theta-CuGa2, Si(Ga) defect, 12.5% Si by DFT (r2SCAN) → density of states within about 0.4 eV of the Fermi energy 0.255 states/eV per atom
Ta4Nb5 (P-3m1) by HISS → density of states within about 0.4 eV of the Fermi energy 1.135 states/eV per atom
HfNi11P (C2/m), neutral V(Ni) defect (next to 2 Hf, 9 Ni and 1 P), 26-atom cell by DFT (r2SCAN) → density of states within about 0.4 eV of the Fermi energy 1.277 states/eV per atom
Ti8GaC4 (I4/m) by DFT (LDA) → density of states within about 0.4 eV of the Fermi energy 0.622 states/eV per atom
NbTe2 (P6_3/mmc) by HSE06+D3(BJ) → density of states within about 0.4 eV of the Fermi energy 0.556 states/eV per atom
PtPdTeSe3 (Pc), neutral Pd interstitial, 24-atom cell by hybrid DFT (HSE06) → density of states within about 0.4 eV of the Fermi energy 0.186 states/eV per atom
ordered Ta0.5Nb0.5 (Fd-3m), Hf(Nb) defect, 1 in 16 by rev-vdW-DF2 → density of states within about 0.4 eV of the Fermi energy 1.416 states/eV per atom
La8GeSe7 (I4/mmm), neutral Ge(Se) defect (site 1 of 3), 32-atom cell by hybrid DFT (HSE06) → density of states within about 0.4 eV of the Fermi energy 0.390 states/eV per atom
Nb2CuAl3 (P6_3/mmc), Pd(Cu) defect, 25% Pd by hybrid DFT (HSE06) → density of states within about 0.4 eV of the Fermi energy 0.261 states/eV per atom
Hf5Ge3 (P6_3/mcm) by optPBE-vdW → density of states within about 0.4 eV of the Fermi energy 0.534 states/eV per atom
ordered Ba0.75Ca0.25ZnSn (C2/m) by optB88-vdW → density of states within about 0.4 eV of the Fermi energy 0.298 states/eV per atom
Au4Cu3Zn (C2/m), Cd substituting for Cu (next to 8 Au and 4 Zn), 1 in 12 by optB88-vdW → density of states within about 0.4 eV of the Fermi energy 0.289 states/eV per atom